Compound & System & Theory & Remark & Result \\
\hline
Ni(CH₂CHCH₂) adsorbed on the Ni (111) facet & - & rev-vdW-DF2 & - & net Bader charge of the adsorbate 0.21 e; adsorbate-induced work function change, one adsorbate per 0.85 nm² -0.82 eV; highest harmonic vibrational frequency of the adsorbate 3120 1/cm \\
β-ZrF4(100) with one added ZrF4 unit & reaction Zr* + PMe3(g) → Zr(PMe3)* at the added Zr atom (originally bonded to 6 F), 1.54 nm² cell & ωB97M-V//r2SCAN+rVV10 & not checked against measurements; a state may be metastable & energy change on ligand uptake -1.39 eV \\